K<sub>3</sub>Ba<sub>2</sub>UO<sub>6</sub> (#12)
functional: r2SCAN+U
effective mass of electrons: 2.90 mₑ

Ba<sub>5</sub>SiO<sub>4</sub>Br<sub>6</sub> (barium bromosilicate) (#15)
functional: r2SCAN+rVV10
effective mass of electrons: 0.61 mₑ